Computed values

Li2TlICl2 [I-42m] by LDA => energy of mixing from Li2TlI3 and Li2TlCl3 in the P-4m2 structure -0.757 meV/atom
Li₂TlI₂Cl [I-42m] by MACE-MPA-0 (machine-learned potential) (remark: doubtful: the cell and its end members may not have kept one structure) => energy of mixing from Li2TlI3 and Li2TlCl3 in the P-4m2 structure 26.05 meV/atom